[PBEsol] YScSi2 (Amm2): density of states within about 0.2 eV of the Fermi energy = 0.546 states/eV per atom, average vF = 4.117 10⁵ m/s
[r2SCAN+SOC] ZrAuIn (P63mc): density of states within about 0.2 eV of the Fermi energy = 0.269 states/eV per atom
[r²SCAN] Au3ZnAl2 (P4/mmm): density of states within about 0.2 eV of the Fermi energy = 0.252 states/eV per atom, orientationally averaged unscreened plasma frequency = 7.595 eV, bare in-plane plasma frequency ωp,ab = 8.223 eV, free-carrier plasma energy in the c direction = 6.149 eV, direction-averaged ρλ = 11.38 10⁻¹⁶ Ω m², ρλ perpendicular to the c-axis = 9.921 10⁻¹⁶ Ω m²
[OFR2] PtPd2Si2 (P4/mbm): density of states within about 0.2 eV of the Fermi energy = 0.184 states/eV per atom